DFT results

r2SCAN with HSE06 band edges predicts that a Ba monovacancy (V_Ba) in double perovskite Ba2MgWO6 (remark: further charges may be stable) has a transition level (2+/1-) above Ev of 0.71 eV, a transition level (2+/1-) below Ec of 3.60 eV, a double acceptor level (1-/2-) above Ev of 1.07 eV and a double acceptor level (1-/2-) below Ec of 3.25 eV.
HSE06 predicts that a N atom occupying an O lattice site (N_O) in Ruddlesden–Popper Sr3Ti2O7 (on the 8g position, fractional coordinates 0, 0.5, 0.1) has a triple donor level (3+/2+) above Ev of 1.08 eV and a triple donor level (3+/2+) below Ec of 2.38 eV.